Calculated properties

hexagonal LiVTe2 [#194] | HSE06 | calculated smallest direct gap 0.637 eV
Sr2HfPtO6 [C2/m], at 20 GPa | mBJ | calculated smallest direct gap 3.032 eV
orthorhombic C3Si2 [#74] | HSEsol | calculated band gap 0.00 eV
monoclinic Pd8Sn3 [#12], +4.5% uniaxial strain along [100] | HSE06 (remark: doubtful: the average over energy may be far from the value at the Fermi level itself, and can even change the other way) | density of states within about 0.4 eV of the Fermi level 0.318 states/eV per atom
CoCu3 [Pm-3m], spins parallel | LDA | volume 10.7 Å³/atom
tetragonal PrMnSi [#129] | r2SCAN+SOC (remark: 4f moments left out) | net magnetic moment 0.61 μB/atom
trigonal Fe8PtNi [#156] | r2SCAN | net magnetic moment 2.38 μB/atom
rhombohedral Sr2AuGa [#160] | r2SCAN | density 5.159 g/cm³ | mean distance to the nearest neighbour 2.961 Å | lattice constant a 4.538 Å | lattice constant c 23.92 Å | mean distance from the Au site to its 3 nearest neighbours 2.620 Å